Calculated properties

At the r2SCAN+rVV10 level, Sr4SnTe5 [P-3m1] shows a formation energy per atom of -1.65 eV per atom.